Computed values

Formula, Space group, System, Method, Remark, Energy of the first plasmon for the polarisation of highest conductivity or averaged over polarisations [eV]
PtZnSn, "F4̄3m, #216", -, "r2SCAN, for the best-conducting or the mean polarisation", -, 14.75
Chevrel-phase KMo₆S₈, -, "wavelength: 555, thickness: 200", "r2SCAN, for the best-conducting or the mean polarisation", above a zero of ε1 at 0.68 eV that is too damped to count, 20.31